[PBEsol on rescaled r2SCAN geometries] molybdenum (space group No. 229), (100) cleavage through a layer of substitutional Mg on Mo sites, 2.52 Mg per nm² or 1 per 4 primitive cells of the plane, neutral cell, cut between atomic planes 1.58 Å apart (remark: not checked against measurements; may be of another magnetic state): relaxed work of separation W_sep (both surfaces combined) = 6.08 J/m2
[PBEsol on rescaled r2SCAN geometries] Ir (space group Fm-3m), cleavage through a sheet of Nb on Ir sites in the (111) plane, 3.91 Nb per nm² or 1 per 4 primitive cells of the plane, neutral cell, cut between atomic planes 2.22 Å apart (remark: not checked against measurements): relaxed work of separation W_sep (both surfaces combined) = 5.47 J/m2